- SiO<sub>2</sub>/Si<sub>3</sub>N<sub>4</sub>, N atom (bonded to 2 Si at 1.62 to 1.65 Å with an angle of 135°; 3.4 Å from the defect's centre; 2.6 Å into the amorphous Si3N4 from the interface) at a Si dangling bond (backed by two N and one O) with As in place of the Si (charge -1; spin moment 1 μB; 0.1 Å into the amorphous Si3N4 from the interface) in a stack: PBEsol ΔSCF on HSE06 geometries (remark: atoms' shifts narrowly missed their lab check; one small model of the interface) initial-state contribution to the N 1s core-level shift relative to the mean line position inside defect-free amorphous Si<sub>3</sub>N<sub>4</sub> -2.17 eV, total minus initial-state N 1s BE shift, both measured from the mean line inside the amorphous Si<sub>3</sub>N<sub>4</sub> with the defect absent -0.01 eV